crystal & space group & system & theory & remark & result \\
\hline
Cs2InCoF6 & Fm-3m & - & TPSS & - & density of states within about 0.2 eV of the Fermi level 0.890 states/eV per atom; spin polarisation near the Fermi level -94.20 %; largest spin moment on one atom 2.481 μB \\
MoGeSi & I4mm & -1.2% (110) biaxial strain & r2SCAN+rVV10 & doubtful & density of states within about 0.2 eV of the Fermi level 0.078 states/eV per atom \\
rock-salt SnAs & Fm-3m & - & DFT-PBE & - & density of states within about 0.2 eV of the Fermi level 0.320 states/eV per atom; mean Fermi velocity 14.74 10⁵ m/s \\
Ni3Sn2Bi2 & Cm & under uniaxial strain of -2% in the [100] direction & DFT-r2SCAN & - & density of states within about 0.2 eV of the Fermi level 0.471 states/eV per atom \\
HfVS4 & - & sheet, biaxial strain ε∥ = +2% & DFT-PBE & - & density of states within about 0.2 eV of the Fermi level 0.515 states/eV per atom; spin polarisation near the Fermi level 98.05 %; largest spin moment on one atom 1.083 μB; energy relative to the unstrained cell 6.991 meV/atom; mean in-plane stress, positive in tension 1.645 N/m \\
CrNbS2Se2 & P2/m & under uniaxial strain of -1.2% in the [010] direction & rev-vdW-DF2 & - & density of states within about 0.2 eV of the Fermi level 0.440 states/eV per atom; spin polarisation near the Fermi level 16.50 %; largest spin moment on one atom 2.365 μB; energy relative to the unstrained cell 1.188 meV/atom; uniaxial stress, positive in tension -1.444 GPa \\
Co2Ag3Cu & P2/m & +1.5% shear strain between [100] and [010] & DFT-PBEsol & - & density of states within about 0.2 eV of the Fermi level 0.919 states/eV per atom; spin polarisation near the Fermi level -67.28 %; largest spin moment on one atom 1.720 μB; energy relative to the unstrained cell 0.545 meV/atom; shear stress 0.824 GPa \\
WZrS4 & P-6m2 & using the WMoS4 cell parameters & PBE+D3(BJ) & doubtful & density of states within about 0.2 eV of the Fermi level 0.185 states/eV per atom \\
SnSi3C2Ge2 & Pm & +1.6% biaxial strain in the (010) plane & DFT-r2SCAN & - & density of states within about 0.2 eV of the Fermi level 0.048 states/eV per atom; energy relative to the unstrained cell 7.216 meV/atom; mean in-plane stress, positive in tension 4.309 GPa \\
TiVSi2 & Immm & under uniaxial strain of +3% in the [001] direction & vdW-DF-cx & - & density of states within about 0.2 eV of the Fermi level 0.634 states/eV per atom; mean Fermi velocity 4.094 10⁵ m/s \\
HfTiVN3 & P3m1 & - & optB86b-vdW & doubtful & density of states within about 0.2 eV of the Fermi level 0.516 states/eV per atom \\
hexagonal close-packed lithium & - & +2% [11-20] uniaxial strain, lateral dimensions fixed & DFT-PBE & - & density of states within about 0.2 eV of the Fermi level 0.496 states/eV per atom; mean Fermi velocity 7.618 10⁵ m/s; energy relative to the unstrained cell 0.351 meV/atom; uniaxial stress, positive in tension 0.353 GPa \\
Mn2FeNi3 & Pmmm & under uniaxial strain of -3% in the [100] direction & vdW-DF-cx & - & density of states within about 0.2 eV of the Fermi level 1.260 states/eV per atom; spin polarisation near the Fermi level 19.11 %; largest spin moment on one atom 2.315 μB \\
CsCu4Se3 & P4/mmm & - & revPBE & - & density of states within about 0.2 eV of the Fermi level 0.505 states/eV per atom \\
HfZrV2Si4 & Pmm2 & - & DFT-PBE & - & density of states within about 0.2 eV of the Fermi level 0.499 states/eV per atom \\
Ti3Pd3Ga2B & Amm2 & on the lattice of Ti3Ni3Ga2B & DFT-r2SCAN & - & density of states within about 0.2 eV of the Fermi level 0.580 states/eV per atom \\